Calculated properties

r²SCAN predicts that CaIr2As2 (I4/mmm) has a volume per atom of 19.0 Å3/atom.
r²SCAN+U gives MnPa2O6 (C2/c) a volume per atom of 12.6 Å3/atom.